## 4H-carborundum, vacancy-Cl pair (Vac_Si–Cl_C), 4H polytype, charge 0, spin 1/2, on the hexagonal site of C and the quasi-cubic site of Si, about C1 symmetry, nucleus: C with 3 Si at 1.83 to 1.84 Å, with the most spin
PBEsol on HSE06 geometries results
A_iso(¹³C): 59.0 MHz
dipolar ¹³C hyperfine coupling constant T (A∥ = a_iso + 2T): 41.1 MHz
atomic spin population (Voronoi partitioning): 0.469 electrons

## diamond (carbon), substitutional Al atom (Al_C), charge +1, spin 1, about C3v symmetry, nucleus: C with 4 C at 1.53 to 1.55 Å, 2.35 Å from the atom with the most spin, mean of 9 alike
PBEsol on HSE06 geometries results
remark: probably depends on the cell's size
A_iso(¹³C): 4.04 MHz
dipolar ¹³C hyperfine coupling constant T (A∥ = a_iso + 2T): 1.95 MHz
atomic spin population (Voronoi partitioning): 0.029 electrons